A neutral La vacancy (next to 6 Te) in La<sub>3</sub>Te<sub>2</sub>S (P-3m1) (24-atom cell, chemical potentials of the pure elements) was studied in N12 (remark: doubtful: it includes the strain energy of another functional's geometry), where its defect formation energy equals 1.64 eV.
Within PET-OMat-S (machine-learned potential), Hf<sub>3</sub>Zr<sub>4</sub>TaN<sub>8</sub> (P3m1) is found to have an E<sub>f</sub> of -1.68 eV atom⁻¹.
A S-for-As substitution (site 2 of 3) in In<sub>5</sub>PAs<sub>3</sub>Sb (C2) (site fraction 1/9) was studied in SCAN+rVV10 (remark: doubtful: it includes the strain energy of another functional's geometry), where its energy of substitution equals -0.02 eV.
the Ba<sub>2</sub>YO<sub>3</sub>F (100) surface (P4/nmm) (film 6.5 angstroms in thickness) was studied in HSE12s, where its IP equals 4.56 eV.
LaScZn<sub>4</sub> (F-43m) was studied in r²SCAN, where its unit-cell parameter a equals 7.665 Å.
Within LDA, the (101) surface of CaZr4Zn5 (P4/mmm) (9.9 Å film) (remark: doubtful: it includes the strain energy of another functional's geometry) is found to have a surface formation energy of 1.81 J/m2.
Neutral Ge on the Si site (site 3 of 5) in Sn<sub>2</sub>Si<sub>5</sub>C<sub>2</sub>Ge<sub>5</sub> (P1) (28-atom cell, chemical potentials of the pure elements) was studied in PET-OMAD-S (machine-learned potential), where its defect formation energy equals 0.29 eV.
Within HSE06, the Sr<sub>5</sub>Mg (10-10) surface (P-62m) (film 18.2 angstroms in thickness) (remark: doubtful) is found to have a D(E) averaged from about 0.2 eV below to about 0.2 eV above E<sub>F</sub> of 0.710 states/eV per atom.
Within HSE06+D3, a sheet of gamma′-GaSe (R-3m) (1 layer) is found to have a cleavage energy E<sub>cl</sub> of 0.19 J/m2.
The (001) surface of IrAsTe (P213) (15.4 Å film) was studied in GGA-PBEsol, where its electron affinity equals 4.63 eV.
Within LDA, Mn<sub>2</sub>SSe<sub>2</sub> (R-3m) is found to have a M<sub>orb</sub> for the most magnetic atomic species of 0.020 μ_B and a polycrystalline Poisson's ratio ν (Hill average) of 0.280.
A neutral Nb vacancy in TaNbMo<sub>2</sub>C<sub>3</sub> (R3m) (28-atom cell, chemical potentials of the pure elements) was studied in MACE-MPA-0 (machine-learned potential), where its defect formation energy equals 4.01 eV.
Within BEEF-vdW, TiAl<sub>5</sub> (Cmmm) is found to have a theoretical band gap of 0.00 eV.
Within TM, the MgZr<sub>4</sub>Cu (101) surface (P4/mmm) (film 12.1 angstroms in thickness) (remark: doubtful: it includes the strain energy of another functional's geometry) is found to have a surface formation energy of 2.05 J/m2.
A sheet of HfSn3S5Se3 (Pm) (1 layer) was studied in SCAN+rVV10, where its IP equals 6.32 eV.
Within r²SCAN, a Co-for-Ga substitution in spinel zinc gallate (Fd-3m) (site fraction 1/8) is found to have an energy of substitution of 1.86 eV.
Neutral interstitial H in K<sub>2</sub>MnSe<sub>2</sub> (Ibam) (30-atom supercell) was studied in GGA-PBEsol (remark: not the ground state; doubtful), where its maximum atom-resolved spin moment equals 4.211 μ_B.
Within LDA, In2PbF4 (I4/mmm) is found to have a hole effective mass (harmonic mean over directions) of 1.948 m0.
Within MS0, neutral vanadium on the Cr site in VCr<sub>4</sub>Al (F-43m) (24-atom cell, chemical potentials of the pure elements) is found to have a defect formation energy of -0.13 eV.
Within r2SCAN+SOC, the (10-10) face of RuB (ruthenium monoboride) (P6<sub>3</sub>/mmc) (film 9.8 angstroms in thickness) (remark: doubtful: it includes the strain energy of another functional's geometry) is found to have a surface formation energy of 2.19 J/m2.
A neutral O vacancy (site 3 of 5) in SrPb3Ti4O12 (Amm2) (40-atom cell, from the pure elements) was studied in r²SCAN, where its defect formation energy equals 5.54 eV.
Within LDA, Ge5Te6 (C2/m) is found to have a D(E) averaged from about 0.4 eV below to about 0.4 eV above E<sub>F</sub> of 0.477 states/eV per atom.
Within HSE06, a neutral Mo vacancy in B2 W<sub>0.5</sub>Mo<sub>0.5</sub> (Pm-3m) (32-atom supercell) is found to have a D(E) averaged from about 0.4 eV below to about 0.4 eV above E<sub>F</sub> of 0.374 states/eV per atom.
the MoRh<sub>2</sub> (001) surface (Pnma) (film 4.1 angstroms in thickness) was studied in HSE06, where its theoretical band gap equals 0.00 eV. Experimentally, bulk MoRh2 (ε, hexagonal, P63/mmc) has a band gap of 0 eV (a metal, no gap).
W substituting for Hf in CaHfCu4Al2 (P-6m2) (1 in 4) was studied in AM05 (remark: doubtful: it includes the strain energy of another functional's geometry), where its energy of substitution equals 2.16 eV.
Within HSE06, Y<sub>3</sub>ScIr<sub>4</sub> (P4/mmm) (remark: doubtful: it includes the strain energy of another functional's geometry) is found to have an E<sub>f</sub> of -0.97 eV atom⁻¹.
A sheet of SnI<sub>2</sub>O<sub>6</sub>F<sub>2</sub> was studied in HLE16, where its IP equals 9.37 eV.
Neutral In on the Al site in InGa<sub>2</sub>AlS<sub>6</sub> (C2/c) (40-atom cell, chemical potentials of the pure elements) was studied in SG4 (remark: doubtful: it includes the strain energy of another functional's geometry), where its defect formation energy equals 1.11 eV.
rock-salt TaC (Fm-3m) was studied in SG4, where its D(E) averaged from about 0.4 eV below to about 0.4 eV above E<sub>F</sub> equals 0.307 states/eV per atom.
Within GGA-PBEsol, RbMnO<sub>2</sub> (P-1) (remark: not the ground state) is found to have an E<sub>f</sub> of -1.64 eV atom⁻¹.
the Mo<sub>3</sub>Ru<sub>5</sub> (11-20) surface (P-6m2) (film 6.8 angstroms in thickness) was studied in r²SCAN, where its work function Φ equals 4.21 eV.
the HfCu<sub>2</sub>Si<sub>2</sub> (100) surface (I4/mmm) (film 5.5 angstroms in thickness) was studied in HSE06, where its work function Φ equals 4.56 eV.